DFT results

formula & space group & functional & remark & energy of mixing from PtZn8 and PtCo8 in the I4/mmm structure [meV/atom] \\
\hline
orthorhombic Co7 Pt1 Zn1 & Imm2, #44 & r²SCAN & doubtful: it includes the strain energy of another functional's geometry & 20.68 \\